Calculated properties

GeSb2Te4, 2D form / DFT-LDA (remark: doubtful) / ionization energy: 4.8 eV
P2Se3, 2D form, uniaxially strained in-plane by +2%, normal to a shortest lattice vector / HSEsol / ionization energy: 6.0 eV
In2TaNbP4I4, 2D form, keeping the In2TaNbP4Br4 lattice / DFT (PBE) (remark: doubtful) / ionization energy: 5.3 eV
SnGeSSe, sheet, +4% biaxial strain in its plane / DFT (PBEsol) (remark: doubtful) / ionization energy: 5.2 eV
Sn3V2O8 (tin vanadium oxide), 2D form, biaxially strained in plane by +2.4% / revPBE / ionization energy: 5.5 eV
SnTe (tin telluride), 2D form / DFT-LDA / ionization energy: 4.3 eV
ordered GeSe0.5Te0.5, 2D form, uniaxially strained in-plane by -1%, normal to a shortest lattice vector / LDA+SOC / ionization energy: 4.5 eV
MoS2 (molybdenum sulfide), 2D form, biaxially strained in plane by +1.5% / hybrid DFT (HSE06) / ionization energy: 6.4 eV
ordered GeS1.5Se0.5, 2D form / DFT (PBE) (remark: doubtful) / ionization energy: 5.9 eV
Bi2SeTe2, sheet / DFT-LDA (remark: doubtful) / ionization energy: 6.0 eV
MoTe2 (molybdenum telluride), 2D form / HSE06@PBE / ionization energy: 4.9 eV
BeSiCSe, 2D form / RPBE+D3+SOC (remark: doubtful) / ionization energy: 4.9 eV
GeTiO3, 2D form / DFT (PBEsol) / ionization energy: 5.7 eV
BiCl3 (bismuth chloride), 2D form, uniaxially strained in-plane by +1.6%, normal to a shortest lattice vector / hybrid DFT (HSE06) / ionization energy: 8.5 eV
ordered W0.5Mo0.5S2, 2D form / LAK / ionization energy: 6.0 eV
In3GaTe4, sheet / MS2 (remark: doubtful) / ionization energy: 5.6 eV
ordered Hf0.5Zr0.5S2, 2D form, ε_xx = +2.4%, other strain components zero, x ∥ shortest lattice vector / HSE06@PBE / ionization energy: 6.9 eV
GeSe, 2D form / DFT-LDA / ionization energy: 4.4 eV
In2Te3 (indium telluride), 2D form, keeping the Sb2Te3 lattice / DFT (PBE) / ionization energy: 4.7 eV
PbO (lead oxide), 2D form / DFT-LDA / ionization energy: 5.2 eV
Cd2ZnCl6 (cadmium zinc chloride), 2D form, biaxially strained in plane by +1.2% / WC / ionization energy: 8.0 eV
GaTe, sheet / DFT (PBE) / ionization energy: 5.3 eV
As2Te3, sheet, +4.8% biaxial strain in its plane / DFT (r2SCAN) / ionization energy: 5.2 eV
Mo4Se7S, sheet, +1% biaxial strain in its plane / MS2 (remark: doubtful) / ionization energy: 5.5 eV
CdBiS2Cl, sheet / HSE06@PBE / ionization energy: 6.5 eV
InS (indium sulfide), 2D form, uniaxially strained in-plane by -1.5%, normal to a shortest lattice vector / HSE06@PBE / ionization energy: 6.9 eV
V2O5 (vanadium oxide), 2D form, uniaxially strained by +1.5% along a shortest lattice vector / hybrid DFT (HSE06) / ionization energy: 9.9 eV
CrBr3 (chromium bromide), 2D form, biaxially strained in plane by +1.5% / r2SCAN+rVV10 / ionization energy: 7.1 eV
ordered Hg0.5Zn0.5Br2, 2D form / DFT-LDA / ionization energy: 6.9 eV
BiSbTe3, 2D form, biaxially strained in plane by -0.5% / PBE0@PBE (remark: doubtful: the step to a band edge, which was taken from another method's bands, may not hold here) / ionization energy: 5.5 eV
InGaSSe, 2D form, biaxially strained in plane by +1% / MS2 / ionization energy: 6.1 eV
CdF2, sheet, +1.6% uniaxial strain along a shortest lattice vector / HSEsol / ionization energy: 10.4 eV